bare Pt(111), one impact of a neutral 14.3 eV Xe atom, incident at 45° from the normal, on a line that passes 0.89 Å from Pt at the top and 1.11 Å from Pt at the top, slab at 0 K, depths below the host's highest atom, negative above it | r2SCAN molecular dynamics (remark: one trajectory, not a mean) | projectile depth after 1.3 fs: -4.33 angstrom | projectile depth after 16.5 fs: -3.84 angstrom | projectile depth after 30.6 fs: -3.37 angstrom | projectile depth after 44.8 fs: -2.91 angstrom | projectile depth after 59 fs: -2.46 angstrom | projectile depth after 73.7 fs: -2.02 angstrom
adsorbate-free W(100), one impact of a neutral 15 eV He atom, incident along the normal, on a line that passes 1.81 Å from W at the top and 1.89 Å from W at the top, slab at 0 K, depths below the host's highest atom, negative above it | r2SCAN molecular dynamics (remark: one trajectory, not a mean) | projectile depth after 301.3 fs: 6.57 angstrom